Calculated properties

Crystal, System, Method, Remark, Result
β-Si3N4(0001) with 6.0 NH2 and 6.0 NH per nm², "etch step (*N)2(*NH)SiBr + H2O(g) → (*N)2SiBr(OH)···*NH2 (H2O adding across the Si-N back bond (to *NH)), 1.50 nm² cell", r2SCAN+rVV10, charges from the smooth valence density, AIM atomic charge of the reacting Si at the TS geometry 2.97 e; AIM atomic charge of the reacting N at the TS geometry -1.94 e; AIM atomic charge of the reacting O at the TS geometry -1.37 e; AIM atomic charge of the reacting H at the TS geometry 0.58 e
an adlayer of atomic C on Al-terminated Al3Ti(110), 1.4 nm² cell, RPBE//rev-vdW-DF2, "not checked against measurements; the surface itself rearranges; lies above a mixture of thinner and denser layers in rev-vdW-DF2; may be far too high, as forms that rebuild the surface were set aside", mean energy of formation per adsorbate from CH4(g) and H2(g) at 8.6 per nm² 2.21 eV